With RPBE on r2SCAN geometries, we obtain for vacancy-assisted Mo migration in TiAl3 (I4/mmm) (initial Mo substitution on the Al sublattice with an Al vacancy, most stable pair places Mo on a Ti site, chemical-potential bounds set by the pure elements or zero vacancy formation energy, no other compounds considered) (remark: the same calculation in r2SCAN missed its lab check; a lower, disordered structure isn't counted; an upper bound; diffusion in real samples may be far faster) an activation energy for diffusion including vacancy formation in the titanium-rich limit of 2.64 eV and an activation energy for diffusion including vacancy formation in the aluminum-rich limit of 3.16 eV.
With DFT-PBEsol, we obtain for randomly distributed substitutional Zn on Al sites in Al (Fm-3m) (concentration of 25.0 per 100 host sites) a minimum Zn–Zn nearest-neighbor distance of 2.74 Å, a shortest Zn–Al distance of 2.73 Å and a minimum Al–Al nearest-neighbor distance of 2.76 Å.
Calculations on the band of the Si-O stretch of O bonded to Hf and Si (mixed with the Hf-O stretch of O bonded to Hf and Si; one mode per cell) at the reacting site after the step O-HfCl3* + H2Se → O-HfCl2(SeH)* + HCl (earlier: HfCl4 binds at O-H and loses Cl as HCl) on α-cristobalite SiO2(101) with 4.9 single silanols per nm² (1.6 nm² cell) with HSE06-D3(BJ) (remark: such values missed their lab check in r2SCAN+rVV10; the product may have lower forms) yield a harmonic normal-mode frequency of 1035 1/cm.
With transition-state theory on PBEsol with r2SCAN+rVV10's prefactor, we obtain for a single Hf adatom on W(100) (remark: the same calculation in r2SCAN+rVV10 missed its lab check on barriers) a rate constant k_hop(25 °C) per path, easiest direction of 1.1e-11 s⁻¹, a rate constant k_hop(100 °C) per path, easiest direction of 5.4e-07 s⁻¹, a rate constant k_hop(250 °C) per path, easiest direction of 0.12 s⁻¹ and a rate constant k_hop(400 °C) per path, easiest direction of 110 s⁻¹.
With PBEsol ΔSCF on HSE06+D3(BJ) geometries, we obtain for a Mo atom (bonded to 5 S at 2.35 to 2.39 Å; 4.1 Å from the defect's centre; 3.0 Å into the monolayer MoS2 from the other interface) at an S vacancy with added 2 F (charge -1; spin moment 1 μB; 0.7 Å into the monolayer MoS2 from the interface) in a stack of amorphous SiO2/monolayer MoS2 stack (remark: atoms' shifts narrowly missed their lab check; one small model of the interface; the mean of any spin-split line; includes a wider rearrangement of the stack; atoms move off their sites) a Mo 3d core-level binding energy shift, referenced to the mean line inside monolayer MoS2 without the defect of -0.70 eV.
With r2SCAN+rVV10//rev-vdW-DF2, we obtain for the reaction Ti(CH3)Cl3* + Si* → Ti(CH3)Cl2* + SiCl* on Si/Ti-terminated Ti5Si3(0001) (remark: the same calculation in rev-vdW-DF2 missed its lab check; run without spin, with rev-vdW-DF2's change with spin added; the program warned about an electronic state; the barrier may be too low, as DFT didn't follow the whole path) an Ea relative to separately adsorbed reactants of 0.98 eV.
With DFT-HSE06, we obtain for a Pd-on-Ga substitution in GaN (charge +1, spin 1, about C3v symmetry, nucleus: Pd with 4 N at 1.97 to 2.06 Å, part of the defect and with the most spin) a net spin within the atom's Voronoi cell of 0.802 electrons, a site-projected net spin of s character (PAW sphere) of -0.006 electrons, a net p-electron spin within the atom's projector augmented-wave sphere of 0.043 electrons, a d-orbital spin population in the atom's PAW sphere of 0.691 electrons and an atomic f spin population ρf (PAW sphere) of 0.001 electrons.
With HSE06 on r2SCAN geometries, we obtain for an In atom (bonded to 6 O; 3.68 Å from the defect) at an O vacancy holding one H (charge +1; as H on metal; the missing O was bonded to 2 In and 1 Ga; nearest metals In at 2.0 Å, Ga at 2.0 Å, In at 2.1 Å, Ga at 3.2 Å and Zn at 3.6 Å) in amorphous In-Ga-Zn oxide (In:Ga:Zn = 2:1:2) (remark: such values missed their lab check, which had only other elements; a learned potential made the glass; includes a lasting rearrangement of the glass) a ¹¹⁵In nuclear quadrupole coupling constant (C_Q) of -317 MHz.